DFT results

monoclinic Ge7Si5 (space group Cm), (001) in-plane biaxial strain of -3.6%, no out-of-plane cell relaxation by DFT (LDA) → calculated VBM–CBM gap 0.20 eV